Calculated properties

monoclinic As<sub>2</sub>Ba<sub>3</sub>La<sub>3</sub>PSe<sub>3</sub> in #8
functional: GGA-PBEsol
harmonic mean of the directional hole effective masses: 0.494 m_e
G<sub>H</sub>: 30.80 GPa
polycrystalline Young's modulus (Hill): 77.44 GPa
ω<sub>max</sub>(Γ) of the simulation cell: 208.1 cm-1
energy relative to the composition-weighted average of BaLaPSe and BaLaAsSe in their R3m forms: 0.644 meV per atom
ν (Hill average): 0.257

monoclinic SSe<sub>7</sub>Sn<sub>4</sub> in #8, two-dimensional crystal, 1-layer-thick film
functional: r2SCAN+D3(BJ)
harmonic mean of the directional hole effective masses: 0.362 m_e

trigonal As<sub>2</sub>Se<sub>3</sub> in #164
functional: HISS
remark: doubtful
harmonic mean of the directional hole effective masses: 0.423 m_e

triclinic As<sub>4</sub>B<sub>2</sub>GaIn in #1
functional: r2SCAN+rVV10
harmonic mean of the directional hole effective masses: 0.159 m_e

rhombohedral Cu<sub>3</sub>FrNa<sub>2</sub>P<sub>2</sub> in #166
functional: BEEF-vdW
harmonic mean of the directional hole effective masses: 0.372 m_e

rhombohedral Cl<sub>6</sub>Na<sub>2</sub>Zr in #148, two-dimensional crystal, 3-layer stack
functional: r2SCAN+D3(BJ)-ATM
harmonic mean of the directional hole effective masses: 6.651 m_e

Sn3S4Se2 in R3, sheet, 1 layer
functional: rVV10
harmonic mean of the directional hole effective masses: 0.590 m_e

Ti2Pt2InBi in I-42d
functional: r2SCAN+SOC
harmonic mean of the directional hole effective masses: 0.715 m_e

orthorhombic La<sub>2</sub>O<sub>5</sub>Sr<sub>2</sub> in #64
functional: vdW-DF-C09
remark: doubtful
harmonic mean of the directional hole effective masses: 1.536 m_e

cubic As<sub>4</sub>Hf<sub>4</sub>IrRh<sub>3</sub> in #215
functional: r²SCAN
harmonic mean of the directional hole effective masses: 0.216 m_e
G<sub>H</sub>: 63.30 GPa
polycrystalline Young's modulus (Hill): 168.9 GPa
energy relative to the composition-weighted average of HfRhAs and HfIrAs in their F-43m forms: 0.528 meV per atom
ν (Hill average): 0.335
polycrystalline longitudinal elastic wave velocity v<sub>l</sub>: 4.735 km/s

rhombohedral O<sub>3</sub>SbY in #160
functional: rMGGAC
remark: doubtful
harmonic mean of the directional hole effective masses: 2.193 m_e

Zn2SnSiN4 in Pmn21
functional: r²SCAN
harmonic mean of the directional hole effective masses: 1.153 m_e
median photon energy of the optical transitions: 7.805 eV

monoclinic AsP<sub>5</sub> in #8, two-dimensional crystal, 1-layer-thick film
functional: r2SCAN+D3(BJ)
harmonic mean of the directional hole effective masses: 0.263 m_e

monoclinic Ba<sub>2</sub>GeTe<sub>4</sub> in #11
functional: GAM
harmonic mean of the directional hole effective masses: 0.417 m_e

monoclinic Ge<sub>2</sub>P<sub>3</sub>SbZn<sub>2</sub> in #5
functional: r²SCAN
harmonic mean of the directional hole effective masses: 0.184 m_e
G<sub>H</sub>: 47.47 GPa
polycrystalline Young's modulus (Hill): 117.3 GPa
energy relative to the composition-weighted average of ZnGeP<sub>2</sub> and ZnGeSb<sub>2</sub> in their I-42d forms: 41.30 meV per atom
ν (Hill average): 0.235
polycrystalline longitudinal elastic wave velocity v<sub>l</sub>: 5.417 km/s

Rh2BiPS2 in P21
functional: GGA-PBEsol
harmonic mean of the directional hole effective masses: 0.436 m_e
median photon energy of the optical transitions: 2.459 eV
energy relative to the composition-weighted average of RhBiS and RhPS in their P213 forms: 108.9 meV per atom

rhombohedral Al<sub>4</sub>As<sub>3</sub>GaP<sub>2</sub> in #160
functional: r2SCAN+SOC
harmonic mean of the directional hole effective masses: 0.263 m_e

orthorhombic BiCu<sub>2</sub>K<sub>4</sub>Sb in #38
functional: N12
remark: doubtful
harmonic mean of the directional hole effective masses: 0.600 m_e

monoclinic AlB<sub>3</sub>N<sub>2</sub>P<sub>2</sub> in #8
functional: TASK
remark: doubtful
harmonic mean of the directional hole effective masses: 0.512 m_e

triclinic Al<sub>2</sub>As<sub>3</sub>Ga<sub>4</sub>PSb<sub>2</sub> in #1
functional: r²SCAN
harmonic mean of the directional hole effective masses: 0.210 m_e
energy relative to the composition-weighted average of Ga<sub>4</sub>Al<sub>2</sub>PAs<sub>5</sub> and Ga<sub>4</sub>Al<sub>2</sub>PSb<sub>5</sub> in their R3 forms: 14.41 meV per atom

orthorhombic Br<sub>2</sub>Cs<sub>3</sub>ORb in #71
functional: GGA-PBEsol
remark: doubtful
harmonic mean of the directional hole effective masses: 0.904 m_e

monoclinic BrCaI<sub>2</sub>K in #11
functional: r2SCAN+D3(BJ)
harmonic mean of the directional hole effective masses: 1.532 m_e

monoclinic PbSSnTe in #8
functional: DFT-LDA
harmonic mean of the directional hole effective masses: 0.176 m_e

monoclinic CaCr<sub>2</sub>O<sub>6</sub> in #12
functional: r²SCAN
remark: doubtful
harmonic mean of the directional hole effective masses: 1.480 m_e